With r2SCAN+rVV10, we obtain for a surface O atom (bonded to 3 Zn, and to Sn of the adsorbate; 0.1 Å below the adsorbate-free surface's top heavy atom) beside the adsorbed product of the step Sn(NMe2)4 → Sn(NMe2)3* + NMe2* on clean wurtzite ZnO(10-10) (0.75 nm⁻² coverage) (remark: the product may have lower forms) a shortest O-Zn bond distance of 1.99 Å, a maximum bond distance r_max(O–Zn) of 2.03 Å and a substrate–adsorbate bond distance d(O–Sn) of 2.09 Å.